Simulation summary

r2SCAN meta-GGA gives orthorhombic YWN2 (yttrium tungsten nitride) (space group Pnma, no. 62) a shear modulus of 160 GPa and a Young's modulus of 394 GPa.
r2SCAN meta-GGA gives tetragonal Ca2FeO3Br (space group P4/nmm, no. 129) a volume of 16 Å³/atom.
rev-vdW-DF2 gives trigonal Zn-Al compound ZnAl2 (space group P-3m1, no. 164) a net moment of 0.0 μB/atom.
r2SCAN meta-GGA gives trigonal CaZn2N2 (calcium zinc nitride) (space group P-3m1, no. 164) a lattice thermal conductivity along a at 300 K by the Boltzmann equation in r2SCAN of 10.35 W/(m K), a lattice thermal conductivity along b at 300 K by the Boltzmann equation in r2SCAN of 10.35 W/(m K), a lattice thermal conductivity along c at 300 K by the Boltzmann equation in r2SCAN of 8.15 W/(m K), a free path beyond which half of the heat is carried at 300 K by the Boltzmann equation in r2SCAN of 45.7 nm, a mean lattice thermal conductivity with one isotope of each element at 300 K by the Boltzmann equation in r2SCAN of 9.90 W/(m K) and a share of the heat-carrying phonons' scattering that is by four-phonon collisions at 300 K by the Boltzmann equation in r2SCAN of 7.0 %.
r2SCAN meta-GGA gives tetragonal Sr4V3O10 (strontium vanadium oxide) (space group I4/mmm, no. 139) a contrast of the reflectance between polarisations at 633 nm of 3 points, a mean ε2 of the transitions between bands from 800 to 2500 nm of 3.9, a mean absorption of a small sphere in water from 700 to 1350 nm of 18.8 μm² per μm³ and a mean absorption of a small sphere in water from 400 to 700 nm of 2.6 μm² per μm³.
full matrix elements in PBEsol, on HSE06's bands gives rhombohedral MoSe2 (molybdenum selenide) (space group R3m, no. 160) a hole mobility from full matrix elements of 230 cm²/(V s).
r2SCAN meta-GGA gives monoclinic Cu2Ga2TeSe3 (space group C2, no. 5) a volume of 23 Å³/atom.
HSEsol predicts that SrSn3Se4 (space group R3m) has a static permittivity of 47.
AMSET without the carriers' screening of phonons (r²SCAN's bands fitted to HSE06's, without spin-orbit coupling) gives monoclinic HgCd2S3 (mercury cadmium sulfide) (space group Cc, no. 9) (temperature: 300, bands: hse06, carriers: electrons, doping: 18) a mobility of electrons at 300 K by AMSET of 231 cm²/(V s), a mobility of electrons at 300 K by AMSET along the second-best axis of 227 cm²/(V s), a share of polar phonons in the pure crystal's scattering of electrons at 300 K of 95 %, a rate at which polar phonons scatter electrons in the pure crystal at 300 K of 49.9 per ps, a mobility with 10¹⁸ electrons per cm³ at 300 K by AMSET of 184 cm²/(V s) and a conductivity with 10¹⁸ electrons per cm³ at 300 K by AMSET of 29 S/cm.
Boltzmann equation in r²SCAN+rVV10, with Se's mass set to 127.6 gives rhombohedral Mg4ZnSe5 (magnesium zinc selenide) (space group R3m, no. 160) (temperature: 300, grain: 20, mass of: Se, mass: 127.6) a share of the lattice thermal conductivity that is tunnelling between modes at 300 K by the Boltzmann equation in r2SCAN, with one element's mass changed of 1.07 %, a share of the heat-carrying phonons' scattering that is by four-phonon collisions at 300 K by the Boltzmann equation in r2SCAN, with one element's mass changed of 14.0 %, a free path beyond which half of the heat is carried at 300 K by the Boltzmann equation in r2SCAN, with one element's mass changed of 61.9 nm, a lattice thermal conductivity along a at 300 K by the Boltzmann equation in r2SCAN, with one element's mass changed of 13.98 W/(m K), a lattice thermal conductivity along b at 300 K by the Boltzmann equation in r2SCAN, with one element's mass changed of 13.98 W/(m K) and a lattice thermal conductivity along c at 300 K by the Boltzmann equation in r2SCAN, with one element's mass changed of 11.25 W/(m K).
HSE06 hybrid DFT predicts that orthorhombic CaW2O6 (calcium tungsten oxide) (space group Imma, no. 74) (no spin) has a volume of 13 Å³/atom.
r2SCAN meta-GGA gives the (131) surface of Ta2NbC2 (space group C2/c) a surface energy of 2.3 J/m2.
phonons at Γ and the response to a field (r²SCAN+U) gives Cu2Zn3Sb4O16 (space group P1) a static permittivity, as AMSET was given it of 13.5 and a polar phonon's effective energy of 42 meV.
r2SCAN meta-GGA gives double perovskite LiSm2OsO6 a density of 8.33 g/cm³ and an energy above competing phases of -25 meV/atom.
r2SCAN meta-GGA predicts that Pd4Se (space group P-421c) has a ratio of the second-greatest to the greatest of the three principal plasma energies of 1, a share of sunlight that a flat surface absorbs of 43 %, a transmittance of daylight through a film 10 nm thick of 29 %, a plasmonic quality −ε1/ε2 at 633 nm of 0.09, a reflectance at 633 nm of 53 % and a contrast of the reflectance between polarisations at 633 nm of 0 points.
r²SCAN+U gives orthorhombic Mg3Cr2O7 (magnesium chromium oxide) (space group Cmc2_1, no. 36) a bulk modulus of 188 GPa.
r2SCAN meta-GGA predicts that a (001) slab of monoclinic Ti2Nb2C3 (titanium niobium carbide) (space group C2/m, no. 12) has a work function of 3.4 eV.
r²SCAN+rVV10 gives orthorhombic Sr4GaSi3 (strontium gallium silicide) (space group Pmm2, no. 25) a spin polarisation of the current, negative for the minority spin of 0.00 %, a root-mean-square Fermi velocity of 4.64 10⁵ m/s, a lowest plasma frequency of any direction of 0.37 eV, a resistivity times mean free path of 49.9 10⁻¹⁶ Ω m², a resistivity times mean free path, along the best axis of 30.2 10⁻¹⁶ Ω m² and a plasma frequency along a of 2.58 eV.
r²SCAN+D4 predicts that tetragonal TmOI(001) (space group P4/nmm, no. 129) (remark: 4f levels left out) has an ionization energy of 6.4 eV.
r2SCAN meta-GGA gives rhombohedral Th-Rh-Zn compound ThRh4Zn3 (space group R-3m, no. 166) a volume of 16 Å³/atom.
r²SCAN+rVV10 predicts that trigonal Mg2Al2Te5 (magnesium aluminum telluride) (space group P-3m1, no. 164) has a lattice thermal conductivity in r2SCAN with dispersion forces at 300 K in the best direction of 4.6 W/(m K).
r²SCAN+rVV10 predicts that orthorhombic ThHf4N6 (thorium hafnium nitride) (space group Cmcm, no. 63) has a contrast of the reflectance between polarisations at 633 nm of 22 points.
r²SCAN+rVV10 predicts that jeppeite (K2Ti6O13) (space group C2/m) has a density of 3.61 g/cm³, an energy above competing phases of -21 meV/atom and a cohesive energy of 6.50 eV/atom. Experiment gives it a density of 3.3 g/cm³ (single crystal, whisker).
r2SCAN meta-GGA gives cubic Tl3TaS4 (thallium tantalum sulfide) (space group I-43m, no. 217) a net moment of 0.0 μB/atom.
r2SCAN meta-GGA predicts that rhombohedral Ag-Cd compound Ag6Cd (space group R-3, no. 148) has a density of 10.13 g/cm³, an energy above competing phases of 41 meV/atom, a cohesive energy of 2.60 eV/atom and a states at Fermi level of 0.28 per eV per atom.
r²SCAN+rVV10 predicts that BiSb3Se6 (space group P21/m) has a lattice thermal conductivity in its best direction at 300 K by the Boltzmann equation in r2SCAN of 0.99 W/(m K).
r²SCAN+U predicts that monoclinic BaSr2Y2Cu2PtO10 (space group Cm, no. 8) has a volume of 14 Å³/atom.
r²SCAN with the gap of HSE06, with independent particles predicts that tetragonal LiBeAs (lithium beryllium arsenide) (space group P4/nmm, no. 129) has a highest principal refractive index at 1310 nm of 2.99.
r²SCAN+U predicts that orthorhombic Sc3WO7 (scandium tungsten oxide) (space group C222_1, no. 20) has a largest atomic moment of 0.40 μB, a magnetisation of 0.00 T and a lead of parallel spins over the best other order of -1 meV per magnetic atom.
linear response in r²SCAN predicts that orthorhombic Ca2Zn2Si3 (calcium zinc silicide) (space group Cmcm, no. 63) has an electron-phonon coupling λ of 0.43.
r2SCAN meta-GGA predicts that orthorhombic Mg2HgZnS4 (magnesium mercury zinc sulfide) (space group Pmn2_1, no. 31) has an energy of formation of -1.1 eV/atom.
r²SCAN+rVV10 gives monoclinic Cs2(O2)Br(110) (space group C2/m, no. 12) a surface energy of 0.2 J/m2.